Computed values

r2SCAN meta-GGA gives ZnSrO<sub>2</sub> (space group P3<sub>1</sub>21, No. 152) an electron band mass of 0.38 m_e.

DFT-LDA gives HgZn<sub>3</sub>Mg<sub>2</sub>O<sub>6</sub> (space group C2, No. 5) an electron band mass of 0.20 m_e.

TASK predicts that HgCa<sub>2</sub>SSe<sub>2</sub> (space group Cmc2<sub>1</sub>, No. 36) (remark: doubtful) has an electron band mass of 1.50 m_e.

r2SCAN meta-GGA predicts that ordered Na<sub>2</sub>AgBr<sub>1.5</sub>Cl<sub>1.5</sub> (space group Amm2, No. 38) has an electron band mass of 0.35 m_e.